Computed values

* half-Heusler ScAuSn [F-43m]: r2SCAN meta-GGA relative energy of the ZrBeSi-type form 226 meV per atom
* half-Heusler titanium cobalt antimonide: r2SCAN meta-GGA relative energy of the ZrBeSi-type form 349 meV per atom